DFT results

r2SCAN gives Zn2V3MnO8 (space group R-3m) (+1.5% biaxial strain in the (0001) plane) a calculated bandgap of 0.00 eV.